- tetragonal strontium oxyorthosilicate (Sr3SiO5) (space group I4/mcm): a search for hops corrected in HSE06 (with a learned potential, which alone relaxed some or all structures) migration barrier for interstitial H in all three directions, by HSE06 1.224 eV